rhombohedral SnGe$_4$Si$_9$ (space group R3m), neutral silicon-on-germanium antisite (next to 1 Si and 3 Sn), 42 atoms/cell by GFN1-xTB (tight binding) => density of states within about 0.4 eV of the Fermi energy 0.115 states/eV per atom
orthorhombic K$_4$Cu$_2$SbBi (space group Amm2), tin dopant on an antimony site, 1/4 substitution by r2SCAN+rVV10 (remark: doubtful: it includes the strain energy of another functional's geometry) => substitution energy E$_{sub}$ 1.54 eV
monoclinic ZrO2 (space group P21/c), (001) surface, 7.8 Å film by r²SCAN => ionization potential 7.45 eV
orthorhombic SnAuBa (space group Imm2), neutral interstitial oxygen atom, 24 atoms/cell by r2SCAN+D3(BJ) => density of states within about 0.4 eV of the Fermi energy 0.280 states/eV per atom
monoclinic Sn$_2$Pb$_2$TeSe$_3$ (space group Cm) by SOGGA11 => electron band mass 0.20 m_0
Ca4MgIn3 (space group R-3m), Sn substituting for In (14-fold site), 1 in 12 by vdW-DF-cx (remark: doubtful: it includes the strain energy of another functional's geometry) => substitution energy E$_{sub}$ -0.57 eV
cubic Ir$_3$Fe (space group Pm-3m) by BLYP => density of states within about 0.4 eV of the Fermi energy 1.224 states/eV per atom, spin polarization P close to the Fermi level 18.43 %
TaNbVW (space group F-43m), (110) surface, 9.0 Å film by r²SCAN => electron work function 4.71 eV
rhombohedral GaCuAu$_2$Sc$_4$ (space group R-3m) by HSE => theoretical E$_g$ 0.00 eV
Y2Sc3AlN6 (space group C2), neutral Y vacancy (site 1 of 2), 48-atom cell by LDA => highest spin moment of any atom 0.332 μ_B
tetragonal Au$_2$KCs (space group P4/mmm) by MS2 => mixing energy relative to CsAu and KAu in the Pm-3m structure 25.23 meV atom⁻¹
cotunnite hafnium(IV) oxide, gadolinium dopant on a hafnium site, doped with 25% gadolinium by LDA => net magnetic moment of the simulation cell (spin only) 6 μ_B, highest spin moment of any atom 6.968 μ_B
rock-salt neptunium monosulfide by PBEsol+SOC => magnetic moment per atom 1.51 μ_B/atom
Mg9Si5 (space group P63/m), Ag substituting for Mg (4-fold site), 1 in 18 by r²SCAN => lattice parameter a 7.143 Å, c lattice constant 12.16 Å, doped-site bond distance d$_{avg}$, averaged over the 4 nearest neighbours 2.727 Å, lattice volume change on a per-atom basis -0.996 %
Zr3Au (space group P4/mmm), (110) surface, 4.5 Å film by r²SCAN => average nearest-neighbor distance 2.839 Å, height difference between the highest and lowest nuclei in the film 2.178 Å, minimum distance between any two atoms 2.792 Å
Hf2Zr2Nb3N7 (space group C2/m), (100) surface, 9.9 Å film by r²SCAN => theoretical E$_g$ 0.00 eV
tetragonal MgNaAsO$_4$ (space group I-4), germanium dopant on an arsenic site, 1/5 substitution by GGA-PBEsol => net magnetic moment of the simulation cell (spin only) 1 μ_B, highest spin moment of any atom 0.205 μ_B
cubic Mo$_2$NbTi (space group Fm-3m) by PET-MAD-S 1.6 (machine-learned potential) => formation energy from the elements -0.09 eV per atom
Y2Se3 (space group Fddd), (001) surface, 6.0 Å film by r²SCAN => theoretical E$_g$ 2.14 eV
tetragonal Sn$_3$InAg$_{12}$ (space group P4/mmm) by r2SCAN+SOC => density of states within about 0.4 eV of the Fermi energy 0.313 states/eV per atom
monoclinic WCa$_2$O$_5$ (001) surface (space group C2), film thickness 5.4 Å by GGA-PBEsol => theoretical E$_g$ 3.01 eV
tetragonal Ta$_2$Ba$_3$O$_7$ (space group I4/mmm) by HSE => density of states within about 0.4 eV of the Fermi energy 0.194 states/eV per atom, isotropic shear modulus μ (Hill approximation) 73.24 GPa, Young's modulus E in the Hill approximation 188.9 GPa, second-order elastic constant C$_{11}$ 318.3 GPa, second-order elastic constant C$_{12}$ 84.02 GPa, second-order elastic constant C$_{13}$ 78.05 GPa
tetragonal CuLa$_2$LiO$_2$S$_2$ (space group P-4m2), magnesium dopant on a copper site, 1/4 substitution by SG4 => substitution energy E$_{sub}$ 0.46 eV
MgSc2CSb (space group P4/mmm), neutral C interstitial, 30-atom cell, from the pure elements by GGA-PBEsol => E$_f$ 1.11 eV